## ReSSe in P63mc
DFT-LDA results
near-Fermi-level density of states (DOS, window half-width ≈ 0.2 eV): 0.720 states/eV per atom

## Co3Pd in Imm2, -3.6% biaxial strain in the (010) plane
DFT (PBEsol) results
near-Fermi-level density of states (DOS, window half-width ≈ 0.2 eV): 0.897 states/eV per atom
average Fermi velocity: 3.328 10⁵ m/s
spin polarisation near the Fermi level: -69.13 %
largest atomic spin magnetic moment: 1.708 μB
average in-plane normal stress (+ tensile, − compressive): -21.20 GPa